Calculated properties

formula; symmetry; functional; remark; effective mass of electrons [m0]
ordered MgSn₀.₅Ge₀.₅As₂; I4̄, no. 82; HSE06; -; 0.10
BaHfPb₂O₆; P4mm, no. 99; mBJ; -; 0.25
Cs2HfBrI5; I4mm; PBEsol; doubtful; 0.94
SrMg₂H₆; P4/mmm, no. 123; PBEsol; doubtful; 0.46
CsRb3Te2; P-4m2; PBEsol; -; 0.30
Mg₂AsH; R3̄m, no. 166; PBEsol; -; 0.40
ordered Ca₃Si₀.₅Ge₀.₅O; Imm2, no. 44; SCAN; doubtful: the gap is so narrow that the bands may be inverted; 0.07
ordered Mg₀.₅Hg₀.₅S; R3̄m, no. 166; N12; -; 0.29
In₃P₂As; P6₃mc, no. 186; TM; -; 0.04
BeGa₂SiN₄; I4̄2m, no. 121; LMBJ; -; 0.35
RaSnF₆; R3̄, no. 148; TASK; -; 0.77
BaAl₂S₄; I422, no. 97; PBEsol; doubtful; 0.62